{"formula": "wurtzite beryllium oxide", "sg": "P6_3mc", "case": "N(i) migration, path: the lowest for long-range travel, charge -3", "xc": "r2SCAN", "remark": "not checked against measurements", "migration barrier at a hydrostatic volume change of -1.5% [eV]": 2.993, "migration barrier at a hydrostatic volume change of +1.5% [eV]": 2.836, "migration barrier at +2% biaxial strain in the (001) plane [eV]": 2.878, "migration barrier at -1% strain under uniaxial stress along [100] in the most favourable orientation [eV]": 2.900, "migration barrier at +1% strain under uniaxial stress along [100] in the most favourable orientation [eV]": 2.920}
{"formula": "hexagonal La2O3", "sg": "P-3m1", "case": "Be migration by the vacancy mechanism, path: the lowest for long-range travel within one plane, on La's site, paired with a vacancy of La, charge -4", "xc": "r2SCAN", "remark": "the pair may not be bound; a rival form or path lies close; not checked against measurements", "migration barrier at a hydrostatic volume change of -1.5% [eV]": 0.938, "migration barrier at a hydrostatic volume change of +1.5% [eV]": 0.658, "migration barrier at -2% biaxial strain in the (001) plane [eV]": 1.044, "migration barrier at -1% strain under uniaxial stress along [100] in the most favourable orientation [eV]": 0.743, "migration barrier at +1% strain under uniaxial stress along [100] in the most favourable orientation [eV]": 0.701}
{"formula": "anatase TiO2", "sg": "I41/amd", "case": "He migration by the interstitial mechanism, path: the lowest for long-range travel, charge 0", "xc": "r2SCAN", "remark": "not checked against measurements", "migration barrier at a hydrostatic volume change of -1.5% [eV]": 0.225, "migration barrier at a hydrostatic volume change of +1.5% [eV]": 0.176, "migration barrier at -2% biaxial strain in the (001) plane [eV]": 0.184, "migration barrier at +2% biaxial strain in the (001) plane [eV]": 0.273, "migration barrier at -1% strain under uniaxial stress along [100] in the most favourable orientation [eV]": 0.196, "migration barrier at +1% strain under uniaxial stress along [100] in the most favourable orientation [eV]": 0.214}